Simulation summary

At the r²SCAN+rVV10 level, Li3YBr4Cl2 [C2] shows an effective mass mn* for electrons 19° away from the a axis of 1.5 m0, an electron effective mass along the b axis of 1.8 m0 and an electron mass 19° off the ab-plane normal of 1.9 m0.

At the r2SCAN level, NaLiCuH3 [P2_1/m] shows an electron effective mass at 8° from [101] of 0.36 m0, an electron effective mass along [10−1] of 0.84 m0 and an electron effective mass along the b axis of 0.92 m0.

According to r2SCAN, AgZr2F11 [Ibam] has an electron effective mass along c of 1.8 m0 and an electron effective mass along the b axis of 9.5 m0.

According to r²SCAN+U, schafarzikite (FeSb2O4) has an in-plane (ab) electron effective mass of 3.6 m0 and an electron effective mass along c of 0.50 m0.